DFT (r2SCAN) predicts that Ca2Al4SeS7 (space group Pm) has an average distance d_avg from Se to the 2 nearest atoms of 2.386 angstrom and an average distance d_avg from S to the 2 nearest atoms of 2.264 angstrom.
DFT (r2SCAN) gives SnAlNaTe2Se2 (space group C2) an average distance d_avg from Se to the 2 nearest atoms of 2.476 angstrom and an average distance d_avg from Te to the 2 nearest atoms of 2.693 angstrom.
DFT (r2SCAN) predicts that ordered InTe0.5Se0.5 (space group Ima2) has an average distance d_avg from Se to the 2 nearest atoms of 2.625 angstrom.
DFT (r2SCAN) gives MgK2GeSe2S2 (space group C2) an average distance d_avg from Se to the 2 nearest atoms of 2.496 angstrom and an average distance d_avg from S to the 2 nearest atoms of 2.364 angstrom.
DFT (r2SCAN) gives AgLaSrSe3 (space group C2/m) an average distance d_avg from Se to the 2 nearest atoms of 2.876 angstrom.
DFT (r2SCAN) predicts that SiSeS (space group I212121) has an average distance d_avg from Se to the 2 nearest atoms of 2.279 angstrom.
hybrid DFT (HSE06) predicts that Hg6SeSTe4 (space group C2) (remark: doubtful: two programs disagree under PBEsol) has an average distance d_avg from Se to the 2 nearest atoms of 2.494 angstrom and an average distance d_avg from S to the 2 nearest atoms of 2.377 angstrom.
DFT (r2SCAN) gives ordered CsAuTe0.5Se2.5 (space group C2) an average distance d_avg from Se to the 2 nearest atoms of 2.444 angstrom and an average distance d_avg from Te to the 2 nearest atoms of 2.584 angstrom.
r2SCAN+D3(BJ) predicts that ordered P2Se0.25S0.75 (space group Cm) has an average distance d_avg from Se to the 2 nearest atoms of 2.313 angstrom and an average distance d_avg from S to the 2 nearest atoms of 2.172 angstrom.
DFT (r2SCAN) predicts that GaPOSe2S (space group P1) has an average distance d_avg from Se to the 2 nearest atoms of 2.303 angstrom.